| compound | symmetry | method | result | experiment |
|---|---|---|---|---|
| CaNi4O8 | P63/mmc | r²SCAN+U+rVV10 | crystallographic density D_x 4.37 g/cm3; ΔE vs. competing phases 46 meV/atom | - |
| ScHf3N4 | P63/mmc | DFT (r2SCAN) | crystallographic density D_x 11.44 g/cm3; ΔE vs. competing phases 4 meV/atom; atomisation energy per atom 7.29 eV/atom; total DOS at the Fermi energy 0.25 per eV per atom | - |
| Sr4CrO6 | R-3c | DFT (r2SCAN) | crystallographic density D_x 5.20 g/cm3; atomisation energy per atom 5.34 eV/atom | - |
| RuVO2F6 | P1 | r²SCAN+rVV10 | crystallographic density D_x 4.08 g/cm3; ΔE vs. competing phases 32 meV/atom; atomisation energy per atom 4.52 eV/atom | - |
| CuGaSiTe4 | I-4 | r²SCAN+rVV10 | crystallographic density D_x 5.62 g/cm3; ΔE vs. competing phases -2 meV/atom; atomisation energy per atom 3.36 eV/atom | CuGaSiTe4 (tetragonal): density 5.25 g/cm³ (calculated from X-ray cell) |
| RbSbO3 | Pn-3 | r²SCAN+rVV10 | crystallographic density D_x 5.55 g/cm3; ΔE vs. competing phases -57 meV/atom; atomisation energy per atom 4.24 eV/atom | - |
| La2Sc5Zr3C2N8 | Cm | DFT (r2SCAN) | crystallographic density D_x 5.62 g/cm3; ΔE vs. competing phases 120 meV/atom; atomisation energy per atom 6.62 eV/atom; total DOS at the Fermi energy 0.13 per eV per atom | - |
| TaV2In2C2 | P-3m1 | DFT (PBEsol) | crystallographic density D_x 9.09 g/cm3; ΔE vs. competing phases 20 meV/atom; total DOS at the Fermi energy 0.53 per eV per atom | - |
| Cs2RbYH5F | I4mm | DFT (r2SCAN) | crystallographic density D_x 3.29 g/cm3; atomisation energy per atom 2.80 eV/atom | - |
| Mg3Ga6As8 | P3m1 | DFT (r2SCAN) | crystallographic density D_x 4.73 g/cm3; atomisation energy per atom 3.14 eV/atom | - |
| Sr3Ni2GeSi3O15 | Cc | DFT (r2SCAN) | crystallographic density D_x 4.70 g/cm3; atomisation energy per atom 5.53 eV/atom; total DOS at the Fermi energy 0.044 per eV per atom | - |
| ScB3C3 | P-62m | DFT (r2SCAN) | crystallographic density D_x 2.62 g/cm3; atomisation energy per atom 6.84 eV/atom | - |